First-principles data

Crystal	Symmetry	System	Functional	Remark	Result
vacancy-compensated Ca-doped Pca2₁ Hf0.5Zr0.5O2, Ca on 3.12% of cation sites and vacancies on 1.56% of O sites	-	lattice-matched to the polar phase's (001) plane under -3% biaxial strain, own minimum-energy orientation, cation disorder from a single Zr16Hf15CaO63 SQS	PBEsol	not checked against measurements	ΔE relative to the polar Pca2_1 film -59.3 meV per formula unit
(55-1)/(117)[1-10] Σ3 asymmetric tilt GB in CsCl-structured IrAl	-	-	PBEsol	not checked against measurements; a lower structure may exist	specific grain boundary energy 1.252 J/m²
SiHClBrI⁻(g) → SiHClI⁻(g) + Br(g)	-	-	ωB97M-V//ωB97X-D3(BJ)	not checked against measurements	energy of dissociation at 0 K 2.24 eV
anatase TiO2:Sc,W (2 Sc and 1 W at Ti sites, 8-formula-unit cell)	-	most favorable arrangement found, P1 symmetry, no external stress, a ≤ b in the ideal anatase frame	PBEsol	not checked against measurements; functionals disagree on whether it's polar; the cell is polar, so this may be a frozen ferroelectric's response; includes local shifts around the defects	ionic dipole moment per unit volume from formal charges 3.3 μC/cm²
Cu(111)/bcc Ta(110) CSL heterointerface containing F	-	solute in its most stable interstice, coverage 1 atom per 0.78 nm², 14 surface cells matched to 10, twisted by 10.2°, Ta lattice strained 3.1% and -2.7%	r²SCAN	not checked against measurements; an idealized interface, with no sites tried inside the Ta	E_seg relative to a substitutional site in bulk Cu (negative if bound) -1.64 eV
gas-phase dissociative ionization e⁻ + ScCp → Sc⁺ + Cp + 2 e⁻	-	-	B2GP-PLYP-D3(BJ)//ωB97X-D3(BJ)	not checked against measurements	thermochemical threshold at 0 K 10.01 eV
adsorbed NO on β-phase Mo2N(001) with a mixed Mo–N termination	-	-	rev-vdW-DF2	-	nearest surface Mo distance from adsorbate N 2.03 Å; nearest surface Mo distance from adsorbate O 2.14 Å; N-O bond length of the adsorbed species 1.41 Å
Si (silicon)	Fd-3m	ordered alloy with boron at a site fraction x = 1/8 on the silicon sublattice, neutral Si7B supercell, space group P-43m, (111)[11-2] shear, all other stress components relaxed	RPBE	-	true shear stress at a shear strain of 1.4% 0.50 GPa; true shear stress at a shear strain of 3.5% 1.22 GPa; true shear stress at a shear strain of 7% 2.59 GPa; true shear stress at a shear strain of 10.5% 4.03 GPa; true shear stress at a shear strain of 14% 5.43 GPa; true shear stress at a shear strain of 17.5% 6.60 GPa